Q: What does DFT-r2SCAN give for CaNbSbO6 (P-31c)?
A: The elastic modulus c11 is 248 GPa, the elastic modulus c12 is 126 GPa, the elastic modulus c13 is 57.7 GPa, the elastic modulus c33 is 108 GPa, the elastic modulus c44 is 43.4 GPa and the elastic modulus c15 is 12.1 GPa.

Q: What does r2SCAN shifted to the HSE06 gap give for RbK5F6 (C2/m)?
A: The photon energy hν at the 1 per micron onset of direct absorption is 8.16 eV, the theoretical onset–gap separation (E_onset − E_gap) is 0.02 eV, the photon energy hν at the 10 per micron onset of direct absorption is 8.91 eV, the α at 589 nm (direct transitions only) is 0.00 per μm and the maximum theoretical PV efficiency for a 0.5-micrometer-thick absorber (direct absorption only) is 0.0 %.

Task: estimate the r2SCAN+rVV10 result for Rb2AuI5 (I4mm).
Answer: closest Au–I contact distance 2.69 Å and closest Rb–I contact distance 3.80 Å

Q: What does r2SCAN+rVV10 give for CaYAgTe2Se (Cmcm)?
A: The compression modulus is 49 GPa.

Task: estimate the r2SCAN shifted to the HSE06 gap with spin–orbit coupling result for Ba2Sr2Bi2S (I4/mmm).
Answer: ordinary index no at 589 nm (E ⊥ c) 3.42 and RI at 589 nm (along c) 3.58

Task: estimate the r2SCAN+rVV10 result for PaTeI2 (Cm).
Answer: me* 11.00 m0

Task: estimate the r2SCAN+rVV10 result for RbAgSe (P63/mmc).
Answer: me* 0.11 m0

Q: What does r2SCAN+U shifted to the HSE06 gap give for Na5FeF8 (Cmmm)?
A: The photon energy hν at the 1 per micron onset of direct absorption is 5.97 eV, the theoretical onset–gap separation (E_onset − E_gap) is 0.83 eV, the photon energy hν at the 10 per micron onset of direct absorption is 6.61 eV, the α at 589 nm (direct transitions only) is 0.00 per μm and the maximum theoretical PV efficiency for a 0.5-micrometer-thick absorber (direct absorption only) is 0.0 %.

Task: estimate the r2SCAN+rVV10 result for C9H18O5 (P21).
Answer: me* at 9° from the (100) plane normal 1.2 m0, conduction-band effective mass along b 1.6 m0 and conduction-band effective mass at 9° from the c axis 4.6 m0

Q: What does DFT-r2SCAN give for Ba3PbO4 (C2/m)?
A: The electron density-of-states effective mass is 1.5 m0, the effective density of states in the conduction band at 300 K is 4.7e+19 cm⁻³, the splitting between the lowest and second-lowest conduction bands is 0.17 eV, the mh is 0.67 m0, the hole density-of-states effective mass is 0.85 m0 and the effective density of states in the valence band at 300 K is 2e+19 cm⁻³.

Task: estimate the DFT-r2SCAN result for ScAu3Al7 (R-3c).
Answer: closest Au–Al contact distance 2.55 Å and closest Sc–Au contact distance 3.20 Å

Q: What does r2SCAN+U give for Sr4VMoO8 (C2/m)?
A: The B/G is 1.73, the longitudinal wave velocity is 6.65 km/s, the speed of sound (transverse waves) is 3.80 km/s, the mean sound velocity vm is 4.23 km/s, the Debye temp. is 525 K and the theoretical minimum κL is 1.4 W/mK.

Task: estimate the DFT-r2SCAN result for Ag2HfIn (Fm-3m).
Answer: modulus of rigidity (G) 27.0 GPa, E-modulus 75.4 GPa, Poisson coefficient 0.40, ρ_calc 11.1 g cm⁻³, bulk modulus (K) 120 GPa and universal anisotropic index 14

Q: What does DFT-r2SCAN give for Ag2B2Se3S (C2)?
A: The energy spacing of the two uppermost valence bands is 0.11 eV.

Q: What does r2SCAN+U give for RbFeF4 (P4/mbm)?
A: The valence-band separation Ev1 − Ev2 within the VBM spin channel is 0.00 eV.

Task: estimate the DFT-r2SCAN result for NiRhIr4 (P4/mmm).
Answer: g(EF) 0.96 per eV per atom

Task: estimate the r2SCAN+rVV10 result for Pb2SbBr (R-3m).
Answer: PDOS(EF) of lead 6s orbitals per eV per atom of Pb 0.00, PDOS(EF) of lead 6p orbitals per eV per atom of Pb 0.002, PDOS(EF) of antimony 5s orbitals per eV per atom of Sb 0.001, PDOS(EF) of antimony 5p orbitals per eV per atom of Sb 0.001 and PDOS(EF) of bromine 4p orbitals per eV per atom of Br 0.00

Q: What does DFT-r2SCAN give for Mg2Pd5Te (Pbam)?
A: The electric field gradient Vzz at Mg is -0.70 ×10²¹ V/m², the EFG asymmetry parameter η at the Mg site is 0.73, the magnitude of CQ(Mg) is 3.38 MHz, the highest NQR transition frequency for Mg is 0.933 MHz, the electric field gradient Vzz at Te is 8.48 ×10²¹ V/m² and the EFG asymmetry parameter η at the Te site is 0.45.

Task: estimate the r2SCAN+U result for MnAt2O6 (P21).
Answer: heat of formation -0.9 eV/atom

Q: What does DFT-HSE06 give for C24H32N2NiO10 (P-1)?
A: The theoretical minimum vertical gap between the valence and conduction bands is 3.58 eV.

Task: estimate the r2SCAN+U result for Ca4Mn2Al2O11 (Fmmm).
Answer: me* 0.59 m0

Q: What does r2SCAN+U+rVV10 give for NaVI4 (P-1)?
A: The magnetization is 0.11 T.

Q: What does r2SCAN+rVV10 give for Ba4GeBr3 (P2/c)?
A: The closest Ba–Ge contact distance is 3.14 Å and the closest Ba–Br contact distance is 3.31 Å.

Q: What does DFT-HSE06 give for SrSnS3 (Pnma)?
A: The theoretical band gap is 1.6 eV.